Computed values

Within one-shot HSE06 on r²SCAN+rVV10 orbitals and geometries, a free-standing (100) slab of tetragonal (P42/nmc) Hf0.5Zr0.5O2 with 8 cation layers (hkl for a 3.6 × 3.6 × 5.2 Å cell, Hf/Zr planes alternating, 3 × (O → 2 F) per face per 37 Å²) (remark: not checked against measurements; it may have no barrier to the lower form; only metastable; the k-mesh can miss a band edge) is found to have an E_vac − E_CBM on the side where the vacuum level is lower of 4.62 eV.
a free-standing (101) slab of polar orthorhombic (Pca21) HfO2 with 8 cation layers (polar axis along c, 3 HCl adsorbed on each surface per 36 Å² cell) was studied in r²SCAN+rVV10 (remark: not checked against measurements; it may have no barrier to the lower form; sensitive to the arrangement of H; only metastable; the k-mesh can miss a band edge), where its χ (bulk CBM, P⁺ surface) equals 3.64 eV and its electron affinity from the bulk CBM at the negative polar surface equals 4.23 eV.